compound, space group, system, functional, result
La4CuIn3, Pmm2, -, r²SCAN, d_max from La to its first coordination shell 3.989 angstrom
LaNiO4, P-1, under uniaxial strain of -2% in the [001] direction, GGA-PBEsol, d_max from La to its first coordination shell 2.552 angstrom; average lateral strain 0.749 %
La4Cu3Ge, Pmm2, +1.6% (001) biaxial strain, GGA-PBEsol, d_max from La to its first coordination shell 3.173 angstrom; (001) out-of-plane strain -2.631 %
KRbLaYTe4, P2/m, -0.8% (001) biaxial strain, HSE, d_max from La to its first coordination shell 3.218 angstrom; (001) out-of-plane strain 0.615 %
LaAlSeS, Pm, -1.6% (001) biaxial strain, HSE, d_max from La to its first coordination shell 3.254 angstrom
NaLa2TaO6, P21/c, +3% uniaxial strain along [100], r²SCAN, d_max from La to its first coordination shell 2.847 angstrom; average lateral strain -0.945 %
orthorhombic LaYO3, Pnma, -, r²SCAN, d_max from La to its first coordination shell 2.791 angstrom
Ba2LaTaO6, C2/m, under 2.5 GPa, HSE, d_max from La to its first coordination shell 2.375 angstrom; volumetric strain -1.816 %
LaAuSe2, Pnnm, -, HSE, d_max from La to its first coordination shell 3.049 angstrom
La6As2SbBi3, C2/m, under 1.5 GPa, r²SCAN, d_max from La to its first coordination shell 3.307 angstrom; volumetric strain -2.484 %
La2Rh2Ag, P2/m, -2.4% (001) biaxial strain, r²SCAN, d_max from La to its first coordination shell 2.796 angstrom; (001) out-of-plane strain 1.812 %
LaSe2, Immm, +0.75% biaxial strain in the (010) plane, r²SCAN, d_max from La to its first coordination shell 3.276 angstrom; (010) out-of-plane strain -0.506 %
La2Ag2O5, C2/m, -3% (100) biaxial strain, r²SCAN, d_max from La to its first coordination shell 2.746 angstrom; (100) out-of-plane strain 2.905 %
Ba3LaO4, C2/m, -4.5% biaxial strain in the (001) plane, r²SCAN, d_max from La to its first coordination shell 2.523 angstrom; (001) out-of-plane strain 3.681 %
La4O4TeS, Cmmm, -0.8% (100) biaxial strain, r²SCAN, d_max from La to its first coordination shell 2.369 angstrom; (100) out-of-plane strain 0.476 %
Na2LaBiS4, P2/m, under uniaxial strain of +1% in the [100] direction, r²SCAN, d_max from La to its first coordination shell 2.898 angstrom; average lateral strain -0.201 %